| Crystal | Space group | Case | Theory | Remark | Result | experiment |
|---|---|---|---|---|---|---|
| ZrHfSnSe6 | P3m1 | - | r2SCAN+rVV10 | - | C33 33.81 GPa; C44 9.25 GPa; Poisson's ratio (Voigt–Reuss–Hill average) 0.233 | - |
| Sc2InGaO6 | R3 | - | MACE-MPA-0 (machine-learned potential) | - | C44 70.77 GPa; Poisson's ratio (Voigt–Reuss–Hill average) 0.309; longitudinal wave speed c_L in a polycrystal 7.109 km s⁻¹; transverse wave speed c_T in a polycrystalline solid 3.734 km s⁻¹; Debye characteristic temperature from elastic data 545.9 K | - |
| Ga4N2PSb | R3m | - | rev-vdW-DF2 | - | density of electronic states g(E) within roughly 0.2 eV on either side of the Fermi level 0.188 states/eV per atom | - |
| HfSn4Se10 | P-3m1 | -0.5% biaxial strain parallel to (0001) | r2SCAN+D3(BJ) | - | theoretical band gap 0.80 eV | - |
| InGa3PAs3 | P3m1 | - | hybrid DFT (HSE06) | - | theoretical smallest valence-to-conduction band gap at the same k-point 0.842 eV | - |
| Zn2CrAl3O8 | R-3m | - | rigid-ion Morse (force field) | - | Hill-averaged shear modulus G_H 86.00 GPa; Hill Young's modulus E_H 228.0 GPa; C11 348.9 GPa; C12 159.0 GPa; C13 137.6 GPa; C33 395.9 GPa | - |
| Li2InMnSe4 | P2/m | - | DFT (r2SCAN) | - | ΔE_f -0.99 eV per atom | - |
| Cu2HgGeSTe3 | Cm | - | PBEsol+D3 | - | density of electronic states g(E) within roughly 0.2 eV on either side of the Fermi level 0.076 states/eV per atom | - |
| AlSbSe | Cm | - | TM | doubtful: it includes the strain energy of another functional's geometry | ΔE_f -0.43 eV per atom | - |
| Ba3NiN2O | P4/mmm | - | SOGGA | - | average volume per atom 20.4 Å³/atom | - |
| Y2IrCu3 | R-3m | - | DFT (r2SCAN) | - | ΔE_f -0.42 eV per atom | - |
| Ba2NbIrO6 | Fm-3m | - | PBEsol+DMFT | - | highest long-lived on-site d-electron moment in the paramagnetic (PM) phase 0.000 Bohr magnetons; instantaneous d-shell moment (maximum over sites) 1.407 Bohr magnetons | - |
| Cd3HgTe4 | Fmm2 | under uniaxial strain of +1.5% in the [110] direction | hybrid DFT (HSE06) | - | theoretical smallest valence-to-conduction band gap at the same k-point 1.033 eV; direction-averaged hole mass m_h (harmonic mean) 0.182 mₑ | Cd0.75Hg0.25Te (alloy, F-43m): optical gap 1.03 eV (film, electrodeposited, annealed at 300 C, optical absorption) |
| Ru21B6Sn2 | Fm-3m | - | MACE-MPA-0 (machine-learned potential) | - | average volume per atom 12.7 Å³/atom | - |
| CdMg5S5Se | P3m1 | - | DFT (PBEsol) | - | electron effective mass 0.25 mₑ | - |
| Au5Pd | P4/mmm | - | BLYP | - | density of electronic states g(E) within roughly 0.2 eV on either side of the Fermi level 0.308 states/eV per atom | - |
| ZrV3Co4Ge4 | Pm | - | DFT (r2SCAN) | - | crystal density 8.030 g/cc; mean NN distance 2.397 Å; lattice parameter a 6.162 Å; cell parameter along the b axis 3.705 Å; unit cell dimension c 6.977 Å; conventional-cell β 90.71 ° | - |
| FePtSe4 | P21/c | on the lattice of FeNiSe4 | DFT (PBEsol) | - | Debye characteristic temperature from elastic data 377.1 K | - |
| iron disilicide | I4/mmm | - | MACE-MPA-0 (machine-learned potential) | doubtful: the cell is unstable against strain in DFT | Hill-averaged shear modulus G_H 52.16 GPa; Hill Young's modulus E_H 141.3 GPa; Poisson's ratio (Voigt–Reuss–Hill average) 0.354; longitudinal wave speed c_L in a polycrystal 6.408 km s⁻¹; transverse wave speed c_T in a polycrystalline solid 3.046 km s⁻¹; Debye characteristic temperature from elastic data 458.3 K | FeSi2 (Cmce): Young's modulus 205 GPa; FeSi2 (β, Cmce): Debye temperature 640 K |
| ZrCoGa5 | P4/mmm | - | DFT (PBEsol) | - | average volume per atom 15.8 Å³/atom | - |
| TiCu5 | F-43m | - | r2SCAN+D3(BJ) | - | ΔE_f -0.02 eV per atom | - |
| In3Ga2AsSb4 | R3m | -0.5% biaxial strain in the (0001) plane | WC | - | average volume per atom 31.2 Å³/atom | - |
| Cu3AgO4 | P2 | - | DFT (PBEsol) | - | average volume per atom 11.5 Å³/atom | - |
| SrCa3Hf4Sb8 | R-3m | at 4 GPa | SG4 | - | density of electronic states g(E) within roughly 0.4 eV on either side of the Fermi level 0.255 states/eV per atom | - |